hexagonal ScAl3C3 (10-12) surface (P6_3/mmc) by r2SCAN+rVV10 -> ionization potential 4.5 eV